Calculated properties

Q: What does rev-vdW-DF2 give for substitutional Al on the W site in hexagonal MoWS<sub>4</sub> (space group P-6m2) (under +1.6% of biaxial strain in the (0001) plane, 1 in 4)?
A: The lattice constant a is 3.219 Å, the lattice constant c is 12.19 Å, the mean distance from the doped site to its 6 nearest neighbours is 2.414 Å and the change in volume per atom is -0.840 %.

Task: estimate the MACE-MPA-0 (machine-learned potential) result for a neutral O self-interstitial in rhombohedral Li<sub>16</sub>Nb<sub>2</sub>N<sub>8</sub>O (space group R-3) (27-atom cell, from the pure elements).
Answer: defect formation energy -0.41 eV

Q: What does PBEsol give for orthorhombic MoWSi<sub>2</sub>O<sub>8</sub> (space group Immm)?
A: The volume is 9.4 Å³ per atom.

Task: estimate the PBE+D3(BJ) result for monoclinic AsPTe<sub>3</sub> (space group C2/m).
Answer: volume 26.0 Å³ per atom

Task: estimate the PET-MAD-S 1.6 (machine-learned potential) result for IrSi (space group P213).
Answer: energy of formation -0.62 eV per atom
As measured, IrSi (Pnma) has a formation enthalpy of -134 kJ/mol (298 K).

Q: What does LDA give for monoclinic Ge<sub>4</sub>S<sub>2</sub>SeTe (space group Pm)?
A: The bulk modulus is 40 GPa.

Q: What does HSE06 give for the (100) facet of orthorhombic In<sub>2</sub>GaAs<sub>2</sub>Sb (space group Imm2) (8.8 Å film)?
A: The electron affinity is 3.73 eV.

Task: estimate the PBE result for the (11-20) facet of 2H-aluminium phosphide (11.7 Å film).
Answer: surface energy 0.81 J/m²